r2SCAN+rVV10 gives a surface Rh atom (bonded to 9 Rh, and to N of the adsorbate; 0.1 Å above the adsorbate-free surface's top heavy atom) beside the adsorbed product of the step NH3 → NH2* + H* (NH3 dissociates at a bond to H) on bare (111)-oriented rhodium surface (at a coverage of 1.01/nm²) (remark: the product may have lower forms) a shortest Rh–Rh bond length of 2.63 Å, a length of the longest rhodium–rhodium bond of 2.74 Å and a bond length between surface Rh and adsorbate N of 2.04 Å. DD-r2SCAN predicts that Bi on Y's site in cubic Y2O3 in Ia-3 (on the Y site with 6 O neighbours at a mean 2.28 Å, net spin 0 μB at charge 0 and 1 μB at charge -1) (remark: one charge is never the lowest (negative U); the host also self-traps holes; such values missed their lab check) has a vertical transition energy for radiative hole capture, initial charge state -1 of 4.00 eV and an E_abs for hole photoemission to the valence band from q = 0 (vertical) of 6.62 eV. transition-state theory on RPBE//r2SCAN+rVV10 predicts that the etch step (*Ge)GeH3 + HF(g) + H2O(g) → *GeH + GeH3F(g) + H2O(g) (HF breaking the last Ge-Ge back bond, with H2O as the proton's relay) on (111)-oriented germanium in which every top surface atom carries one H atom (simulation cell of 1.25 nm²) (remark: r2SCAN+rVV10 missed its lab check on barriers) has a log10(k/s⁻¹) for barrier crossing from the adsorbed state at 25 °C of -16.5. rev-vdW-DF2 predicts that CF₂C(O)CC(CF₂)O on the (001) face of Al/Cu-terminated η2-CuAl in the b < c < a setting has a net charge of the adsorbed species by Bader analysis of -2.82 e, an adsorption-induced work function change at a coverage of one adsorbate per 1.48 nm² of 0.87 eV and a highest harmonic vibrational frequency of the adsorbate of 1567 cm^-1. GGA-PBEsol gives randomly placed Zn atoms on Ru sites in Ru in P63/mmc (3.1 per 100 lattice sites) a DOS at E_F of 0.83 states/(eV atom). r²SCAN gives an O vacancy with added 2 H near the interface of SiO2 on Si0.75Ge0.25(001) strained to Si (0.3 Å into the Si0.75Ge0.25 from interface 1) (remark: one site in one model; not checked against measurements) a passivation energy ΔE_pass w.r.t. molecular H₂ at E_F − E_VBM = E_g/2 in Si₀.₇₅Ge₀.₂₅ (< 0 if exothermic) of -0.44 eV. LAK on r2SCAN geometries gives a Zn atom (bonded to 5 O; 2.53 Å from the defect) at interstitial H (charge +1; as a hydroxyl; nearest metals Ga at 2.3 Å, Zn at 2.4 Å, Zn at 2.5 Å, Zn at 2.5 Å and Ga at 2.9 Å) in low-density amorphous InGaZnO₄ (5.53 g/cm³) (remark: such values missed their lab check; a learned potential made the glass) a ⁶⁷Zn quadrupole coupling constant (C_Q) of -21.4 MHz. optB88-vdW//rev-vdW-DF2 predicts that the reaction Ni(CH2CHCH2)(Cp)* → Ni(CH2CHCH)(Cp)* + H* on Ni-terminated δ-Ni2Si(100) (axes b < a < c) precovered with 5.7 CH3 per nm² (in-plane cell area 1.05 nm²) (remark: the same calculation in rev-vdW-DF2 missed its lab check on clean surfaces' barriers; the layer rearranges into a higher form than its reference, and a lower one may exist; it binds differently on the clean surface) has a transition-state energy relative to that on the clean surface, both referenced to the gas phase of 2.68 eV. r²SCAN gives an O atom (bonded to 2 In and 2 Ga; to 1 In and 2 Ga without the defect; 2.58 Å from the defect) at an O vacancy holding one H (charge +1; as H on metal; the missing O was bonded to 1 In and 3 Ga; nearest metals Ga at 1.9 Å, Ga at 1.9 Å, Ga at 2.2 Å, In at 2.3 Å and Ga at 3.4 Å) in amorphous InGaO_x (In/Ga = 1/2) (remark: not checked against measurements; a learned potential made the glass; without the cell's charged background, about 0.2 eV higher per unit of positive charge; with the core hole its sign may differ) an initial-state contribution to the O 1s binding energy shift from the average over O atoms in the defect-free film of 0.02 eV and an O 1s binding energy shift in the initial-state approximation, relative to the same atom without the defect of 0.56 eV. ωB97M-V/SMD//B3LYP-D4 gives the aqueous cleavage of the Si-Si bond of Si(OH)F-Si on an edge of a ten-atom cage cut from silicon and capped with H, as on a (100) face (a cluster model of silicon) by acid hydrolysis with H3O⁺ (microsolvated by 3 extra waters, 1 mol/L etchant, associative route) (remark: this method missed its lab check; probably too high, as the hydronium must stay beside the bond) a ΔE_el(separated reactants → reactant complex) of -37.4 kJ/mol, an electronic energy of the Si–O bond-forming first transition state with respect to the separated reactants of 0.4 kJ/mol, an electronic energy of INT1 (adduct) relative to the isolated reactants of -10.7 kJ/mol, a TS2 electronic energy (H transfer, vs. free reactants) of 24.2 kJ/mol, an electronic energy of the second intermediate (adduct) relative to the isolated reactants of 23.6 kJ/mol and an electronic energy of the third transition state relative to the separated reactants (Si-Si breaks) of 48.3 kJ/mol. HSE06-D3(BJ)//r2SCAN+rVV10 predicts that a neutral P atom on As's site in bare AlAs(110) (A = 1.36 nm² per surface cell) (remark: r2SCAN+rVV10 missed its lab check) has a ΔE_seg(L6→L1, the top layer), negative for favourable segregation of 0.15 eV, a segregation energy, 6th atomic layer → 2nd atomic layer (negative = favourable) of -0.01 eV, a segregation energy, 6th atomic layer → 3rd atomic layer (negative = favourable) of 0.03 eV and an E_seg(6→4), negative = favourable of 0.00 eV. rev-vdW-DF2//r2SCAN+rVV10 gives the ligand transfer F* + SiCl(CH3)3 → Cl* + SiF(CH3)3, which hands Cl to a top Al atom (originally bonded to 3 O and 3 F) on (0001) surface of fluorinated α-Al₂O₃, 15.3 F atoms/nm² (surface area of 1.37 nm² per cell) (remark: not checked against measurements; a surface atom is also pulled from its site; the product has a lower form) an energy of reaction between the separated reactants and the separated products of 2.14 eV and a desorption energy of the product molecule of 0.86 eV. HSE06-D3(BJ)//r2SCAN+rVV10 with a ωB97M-V cluster correction gives the etch step (*O)SiF3 + HF(g) + HF(g) → *OH + HF(g) + SiF4(g) (HF breaking the last Si-O back bond, with a second HF as the proton's relay; once the site has reacted with 2 HF) on α-quartz SiO₂(101̄0) with a vicinal silanol density of 7.6 nm⁻² (simulation cell of 1.31 nm²) (remark: r2SCAN+rVV10 missed its lab check on barriers; a higher saddle may lie on the way; the saddle covers only a later part of the step; the saddle covers only part of the step) an activation energy of the reverse reaction starting from the adsorbed products of 1.25 eV. PBEsol (partly with r2SCAN force constants) + T-matrix and Boltzmann transport gives As substituting for N (As_{N}) in β-Si₃N₄ in P6₃/m (defect in charge state -2 on the 6h N site, As in off-site relaxation, free carriers not counted as phonon scatterers, directional average) (remark: the same calculation in r2SCAN missed its lab check on dopants that give free carriers; the defect's scattering is probably a little low; may not be converged in the phonon mesh; this method makes the pure crystal's conductivity far too high; a defect's relative effect may be much too large) a critical defect density n_c for a 10% loss of lattice thermal conductivity (LTC) at 300 K of 2.5e+18 cm^-3 and a critical defect density n_c for a 50% loss of lattice thermal conductivity (LTC) at 300 K of 3.4e+19 cm^-3. rev-vdW-DF2 on r2SCAN+rVV10 geometries gives the reaction Si-CH3 + H2S → Si-SH + CH4 of one molecule with one Si-CH3 bond in porous carbon-doped oxide (SiCOH) with a methyl-to-silicon ratio of 2:3 (Si₂₇C₁₈O₄₅H₅₄ supercell) (1.84 Å bond selected for a low-energy activated complex, first shell of 3 O and 1 C for the attacked Si, 3 H and 1 Si for the leaving C, Si–C–neighbor angles 111°, 111°, 112°) (remark: not checked against measurements; the glass is a bond-switching model) a pre-reaction complex (PRC) formation energy from the free gas molecule and the empty glass host of -0.32 eV. LAK on r2SCAN geometries gives an In atom (bonded to 6 O; 3.58 Å from the defect) at interstitial H (charge -1; as a hydroxyl; nearest metals In at 2.6 Å, In at 2.6 Å, Zn at 2.8 Å, In at 2.9 Å and Zn at 3.1 Å) in amorphous InGaZnO_x (In/Ga/Zn molar ratio 2/1/2) (remark: such values missed their lab check, which had only other elements; a learned potential made the glass; it may ionize in a larger cell; metals trap two of the electrons, and in HSE06 such forms are almost never as stable as charge +1) a C_Q(¹¹⁵In) of 129 MHz. optB86b-vdW on r2SCAN geometries predicts that Ge diffusion via vacancies in ZrSi₂ in Cmcm (on Si's site, paired with a Si vacancy, axes c < a < b, rich limits from the pure elements or spontaneous vacancy formation, competing phases ignored) (remark: the same calculation in r2SCAN missed its lab check; diffusion in real samples may be far faster) has a Q with thermal equilibrium vacancies (Zr-rich limit) of 1.05 eV and a Q with thermal equilibrium vacancies (Si-rich limit) of 2.05 eV. PW6B95-D3(BJ)//ωB97X-D3(BJ) predicts that the gas-phase reaction Hf(CH3O)(MeCp)2(CH3) + Si(O)(OSiH3)2 → Hf(OSi(CH3)(OSiH3)2)(CH3O)(MeCp)2 (second reactant: a molecular model of a silanone, which is an Si=O; surface modeled: silica) (remark: not checked against measurements) has a Δ_rH(298 K) of -394.6 kJ/mol. r²SCAN predicts that Ag substituting for C (Ag_{C}) in Mo₂C in Pbcn (remark: not checked against measurements) has an Ag impurity formation energy, referenced to bulk Ag and diamond of 7.40 eV. r²SCAN gives an O atom (bonded to 2 In and 1 Ga; 3.65 Å from the defect) at interstitial H (charge -1; as H on metal; nearest metals Zn at 1.6 Å, In at 1.9 Å, In at 3.0 Å, In at 3.4 Å and In at 3.5 Å) in amorphous InGaZnO_x (In/Ga/Zn molar ratio 3/1/1) (remark: such values missed their lab check; a learned potential made the glass; usually not the lowest form at this charge) a C_Q (e²qQ/h) of ¹⁷O of 4.00 MHz and a η (EFG) of 0.88. r2SCAN+rVV10 predicts that the reaction PH3(g) → PH2* + H* (dissociative adsorption; PH2 goes to the In atom and H to the As atom) at two bonded surface atoms (bare In and bare As) on bare GaAs(110) (A = 1.35 nm² per surface cell) has a ZPE(TS) − ZPE(separated reactants) of -0.05 eV and a ΔZPE of reaction (separated reactants → product) of 0.02 eV. r2SCAN+rVV10 gives a ferroelectric Pca2_1 ZrO₂(001) film sandwiched between W(110) electrodes under short-circuit conditions (8 cation planes thick, bcc W strained to fit the film, abrupt single-domain model, polarization counted from cubic fluorite, with 1 O added for each outermost cation at its top interface, polarized toward the top interface) (remark: not checked against measurements) a film-center-to-bulk ratio of out-of-plane polarization of 93 %. HSE06 on r2SCAN geometries gives an O atom (bonded to 2 Ga and 1 Zn; 3.07 Å from the defect) at an O vacancy (charge 0; the missing O was bonded to 3 Ga; nearest metals Ga at 2.2 Å, Ga at 2.3 Å, Ga at 2.3 Å, Zn at 2.8 Å and Ga at 3.1 Å) in amorphous InGaZnO_x (In/Ga/Zn molar ratio 1/4/1) (remark: such values missed their lab check; a learned potential made the glass; includes a lasting rearrangement of the glass) a C_Q (e²qQ/h) of ¹⁷O of 5.17 MHz. HSE06 (relaxed in HSE06) gives a-In-Sn-Zn-O (In:Sn:Zn = 1:1:1) containing an H_i defect (N = 150 atoms, sample 1, E_F − E_CBM = 0, with respect to ½H₂) (remark: a learned potential made the glass; not checked against measurements; includes a lasting rearrangement of the glass) a minimum E_form over sites (q = -1, hydroxyl next to 2 trapped electrons) of 0.36 eV.